Calculated properties

crystal	space group	case	theory	remark	result
niobium tin selenide NbSn3Se8	P-6m2, No. 187	-	r²SCAN	-	electronic density of states near the Fermi level (within about 0.4 eV) 0.450 states/eV per atom
intermetallic Mg2CeCu9	P6_3/mmc, No. 194	-	revPBE	doubtful	electronic density of states near the Fermi level (within about 0.4 eV) 0.873 states/eV per atom
hafnium niobium nitride HfNbN2	Cm, No. 8	+2% (001) biaxial strain	r²SCAN	-	electronic density of states near the Fermi level (within about 0.4 eV) 0.332 states/eV per atom; strain energy 14.44 meV atom⁻¹; average in-plane stress (σxx + σyy)/2 (tensile > 0) 10.31 GPa
intermetallic Ir2AgCuAl12	P3m1, No. 156	at 20 GPa	WC	-	electronic density of states near the Fermi level (within about 0.4 eV) 0.308 states/eV per atom